DFT results

Crystal & Space group & Method & Remark & Enthalpy of formation [eV atom⁻¹] \\
\hline
LiBa$_{2}$NbO$_{6}$ & No. 225 & WC & doubtful: a missing or small moment may come from starting with too little spin, or none & -2.38 \\
CsScCdBr$_{6}$ & No. 149 & DFT (LDA) & - & -1.73 \\